Task: estimate the DFT-r2SCAN result for stannic selenite in P21/c.
Answer: bulk modulus B0 29 GPa

Q: What does DFT-r2SCAN give for Ca3Cu4Si4 in Immm?
A: The bulk modulus B0 is 82 GPa.